DFT results

At the Boltzmann equation in the hybrid HSE06 level, SrMg2F6 (space group P-31m) (temperature: 300) shows an average κ_L at room temperature (HSE06, BTE) of 5.67 W m⁻¹ K⁻¹, a phonon thermal conductivity κ_ph in the direction where it is lowest, from the Boltzmann equation with HSE06 at room temperature of 4.46 W m⁻¹ K⁻¹, a lattice thermal conductivity anisotropy ratio κ_max/κ_min at room temperature (BTE, HSE06) of 1.41, an average fractional linewidth Γ/ω at room temperature from the HSE06 phonon BTE of 2.20 % and a fractional contribution of the wave-like channel to κ_ph at room temperature (BTE, HSE06 force constants) of 7.00 %.
At the Boltzmann equation in the hybrid HSE06 level, MgCd2O3 (space group Cmc21) (temperature: 300) shows an average κ_L at room temperature (HSE06, BTE) of 11.07 W m⁻¹ K⁻¹, a phonon thermal conductivity κ_ph in the direction where it is lowest, from the Boltzmann equation with HSE06 at room temperature of 9.08 W m⁻¹ K⁻¹, a lattice thermal conductivity anisotropy ratio κ_max/κ_min at room temperature (BTE, HSE06) of 1.46, an average fractional linewidth Γ/ω at room temperature from the HSE06 phonon BTE of 1.21 % and a fractional contribution of the wave-like channel to κ_ph at room temperature (BTE, HSE06 force constants) of 1.43 %.
At the Boltzmann equation in the hybrid HSE06 level, MgCN2 (space group R-3m) (temperature: 300) shows an average κ_L at room temperature (HSE06, BTE) of 21.74 W m⁻¹ K⁻¹, a phonon thermal conductivity κ_ph in the direction where it is lowest, from the Boltzmann equation with HSE06 at room temperature of 19.50 W m⁻¹ K⁻¹, a lattice thermal conductivity anisotropy ratio κ_max/κ_min at room temperature (BTE, HSE06) of 1.35, an average fractional linewidth Γ/ω at room temperature from the HSE06 phonon BTE of 1.24 % and a fractional contribution of the wave-like channel to κ_ph at room temperature (BTE, HSE06 force constants) of 1.22 %.
At the Boltzmann equation in the hybrid HSE06 level, ordered Mg0.5Zn0.5Se0.5S0.5 (space group P3m1) (temperature: 300) shows an average κ_L at room temperature (HSE06, BTE) of 16.83 W m⁻¹ K⁻¹, a phonon thermal conductivity κ_ph in the direction where it is lowest, from the Boltzmann equation with HSE06 at room temperature of 13.24 W m⁻¹ K⁻¹, a lattice thermal conductivity anisotropy ratio κ_max/κ_min at room temperature (BTE, HSE06) of 1.41, an average fractional linewidth Γ/ω at room temperature from the HSE06 phonon BTE of 1.04 % and a fractional contribution of the wave-like channel to κ_ph at room temperature (BTE, HSE06 force constants) of 0.40 %.